DFT results

B2GP-PLYP-D3(BJ)//ωB97X-D3(BJ) predicts that the gas-phase dissociative electron attachment e⁻ + CrO2(NEtMe)2 → CrO2(NEtMe)⁻ + NEtMe (remark: not checked against measurements; the double hybrid and the other functionals disagree) has a 0 K thermochemical threshold energy of 2.18 eV.

TASK on r2SCAN geometries gives P-4m2 GaAlAs2 with 6.8×10²⁰ Mg atoms/cm³ occupying 6.25% of the Ga positions (ordered alloy, periodic array of neutral dopants, at the undoped r2SCAN lattice, no spin-orbit coupling) (remark: not checked against measurements) a height of the zone-center valley above the bottom of the conduction band in the pure host of 0.160 eV, a change from undoped to doped in the band-edge-referenced energy of the conduction valley at k = 0 of 0.043 eV, a height of the conduction valley at 0.94 of the Γ-to-M distance above the conduction band minimum in the pristine host of 0.352 eV and a change on doping in the energy of the conduction valley at 0.94 of the way from Γ to M relative to the band edge of 0.004 eV.

PBE0-D3(BJ)/SMD//B3LYP-D4 predicts that Si-N bond breaking by H2O (NH3-assisted, aqueous, Si3N4 cluster model Si(NH2)F2-NHSiH3) (3 further explicit waters, etchant at 1 mol/L, associative path) (remark: this method missed its lab check) has a relative Gibbs energy of the pre-reactive complex (25 °C, separated reactants as zero) of 24.5 kJ/mol, a ΔG at 25 °C from the separated reactants to the first transition state (Si–O bond formation with hydrogen transfer) of 42.7 kJ/mol, a ΔG of the first intermediate (adduct) vs. separated reactants at 25 °C of -8.2 kJ/mol, a ΔG of TS2 vs. separated reactants (H transfer, 25 °C) of -9.4 kJ/mol, a ΔG(IM2) relative to isolated reactants (adduct, T = 25 °C) of -27.6 kJ/mol and a Gibbs free energy of TS3 (Si-O bond formation) relative to the separated reactants at 25 °C of 17.8 kJ/mol.

RPBE-D3//r2SCAN+rVV10 predicts that SiH2(NEt2)2 adsorbed on Ge(100)-(2×1), with one OH and one H on each dimer, and every OH on the same side of the row (coverage 0.39 per nm², intact) (remark: not checked against measurements; at best metastable, as a reacted form is lower in r2SCAN+rVV10) has an adsorption energy E_ads (negative = exothermic) of -0.75 eV.

HSE06 at r2SCAN's lattice predicts that a Mg dopant on an Al site adjacent to a C dopant on an Al site in alpha-Al2O3 in R-3c, #167 (charge +3, C1 symmetry, local vibrational mode: the highest of 3, mainly a stretch of O-C) (remark: its lab check passed, but had no case like this; the ground state's spin is unsure) has a wave number within the harmonic approximation of 1495 cm^-1.

rev-vdW-DF2 predicts that Mo(CO)5 on Si-terminated Mo5Si3(110) (remark: a ligand is bound by another atom than usual) has a minimum bond length from adsorbed-species molybdenum to surface silicon of 2.68 Å, a shortest bond from adsorbate Mo to surface Mo of 3.19 Å, a minimum bond length from adsorbed-species carbon to surface molybdenum of 2.03 Å, a length of the longest Mo-C bond within the adsorbed species of 2.06 Å, a length of the longest C-O bond within the adsorbed species of 1.23 Å and a Mo-O bond length of the adsorbed species of 2.29 Å.

PW6B95-D3(BJ)//ωB97X-D3(BJ) gives the abstraction reaction Ta(CH3)3Cl2 + OH → Ta(CH2)(CH3)2Cl2 + H2O in the gas phase (remark: the same calculation in ωB97M-V missed its lab check on transition metals' reaction enthalpies) an enthalpy change from reactants to products at 298 K of -85.1 kJ/mol.

r2SCAN+rVV10 with HSE06 band edges predicts that a Hf dopant on a Ga site in GaAlSb2 in P-4m2, #115 (an ordered alloy) (remark: this method missed its lab check on levels) has a ZPL position for hole capture by a center of charge 0 of 0.83 eV, a lattice reorganization energy λ (h⁺ capture, initial q = 0) of 0.07 eV and a free-to-bound emission linewidth at room temperature (hole capture in charge state 0) of 0.14 eV.

r2SCAN+rVV10 on rescaled r2SCAN geometries predicts that S bound to the Si vacancy in CoSi in P213, #198 (remark: not checked against measurements; the small cell strains the interstitial, raising its energy) has a log₁₀(N_vac/N_host) for a trapped S fraction of 0.5 at T = 100 °C of -103.8, a log₁₀(N_vac/N_host) for a trapped S fraction of 0.5 at T = 400 °C of -57.6 and a log₁₀(N_vac/N_host) for a trapped S fraction of 0.5 at T = 800 °C of -36.2.

HSE06 gives an Ag dopant on a Ti site in cubic SrTiO3 in Pm-3m, #221 a 0–0 transition energy for electron capture starting from charge state -1 of 1.88 eV, a Franck-Condon shift dFC for capture of an electron by a center of charge -1 of 1.08 eV, a mean phonon energy Eph for capture of an electron by the -1 charge state of 86 meV, a lower limit on the Huang–Rhys factor for electron capture by a center of charge -1 of 12.5, a classical energy barrier to non-radiative electron capture by the defect in charge state -1 of 0.15 eV and a luminescence band maximum for radiative capture of an electron by the defect with charge -1 of 0.80 eV.

HSE06//r2SCAN+rVV10 predicts that the reaction HBr(g) → HBr(surface, split or whole) on HBr-dosed m-WO3(001), initially clean, at an uptake of 5.5 HBr nm⁻² (1.08 nm² cell) (remark: not checked against measurements) has a mean ΔE_rxn from zero up to this coverage of -0.48 eV and a mean energy of reaction for raising the coverage from 3.7 per nm² to this value of -0.49 eV.

B3LYP-D4/C-PCM gives the second transition state in the aqueous oxidation of the Si-Si bond of Si(OH)3-SiH2CH3 (a cluster model of carbon-doped silicon) by H2O2 (3 further explicit waters, etchant at 1 mol/L, multistep oxidation; at this point: Si-O forms, Si-Si breaks, O-O breaks and H transfer) a Si(central)–Si(leaving) bond length of 2.451 Å and an imaginary frequency magnitude of 464 cm^-1.

r2SCAN+rVV10 gives an O dangling bond (backed by three Hf) with added H near the interface of amorphous HfO2 on monolayer WS2 (1.9 Å into the amorphous HfO2 from interface 1) (remark: one site in one model; this method missed its lab check) an O-H bond length, charge state 0 of 0.973 Å, a harmonic O-H stretching-mode wavenumber (q = 0) of 3638 cm^-1, a fundamental O-H stretch frequency (anharmonic), charge state 0 of 3450 cm^-1, a harmonic vibrational frequency of the O-D stretch, charge 0 of 2649 cm^-1 and an anharmonic O-deuterium stretching vibrational frequency in the 0 charge state of 2549 cm^-1.

HSE06 gives N_{i} diffusion in zircon-type ZrSiO4 (path: the lowest for long-range travel, charge -3) (remark: not checked against measurements) a migration barrier Em of 1.66 eV.

r2SCAN gives an O atom (bonded to 4 Zn at 1.94 to 2.02 Å) (the higher in coupling of 2 such) in amorphous In-Zn-O with In:Zn = 1:5 (defect-free, quenched sample 4) (remark: such values missed their lab check; a learned potential made the glass) a ¹⁷O quadrupole coupling constant (C_Q) of 1.36 MHz and an asymmetry parameter of the nuclear quadrupole interaction of 0.85.

r2SCAN predicts that an O atom (bonded to 3 In and 1 Ga; 3.37 Å from the defect) at an O vacancy holding two H (charge +2; as one H on metal and a hydroxyl; the missing O was bonded to 4 In; nearest metals In at 2.1 Å, In at 2.3 Å, In at 2.5 Å, In at 2.6 Å and Ga at 3.3 Å) in a-In–Ga–Zn–O with cation ratio In:Ga:Zn = 4:1:1 (remark: such values missed their lab check; a learned potential made the glass) has a ¹⁷O quadrupole coupling constant (C_Q) of -2.54 MHz and an asymmetry parameter of the nuclear quadrupole interaction of 0.71.